DFT results

| Formula | Space group | Case | Method | Remark | Result |
|---|---|---|---|---|---|
| MgYNO | Pmc21 | - | GGA-PBEsol | - | theoretical smallest direct gap 1.363 eV |
| GaIn3As4 | P-3m1 | +1.5% shear strain between [1-100] and [0001] | CHGNet 0.3.0 (machine-learned potential) | without LO-TO splitting | maximum zone-center phonon frequency (no LO-TO splitting) 124 cm⁻¹ |
| SrCsH2F | #123 | - | r2SCAN+D3(BJ)-ATM | doubtful | reciprocal of the direction-averaged inverse hole effective mass 0.760 m0 |
| ordered Mo0.5W0.5Rh3 | #187 | - | PET-OMAD-S (machine-learned potential) | - | E_form -0.3 eV per atom |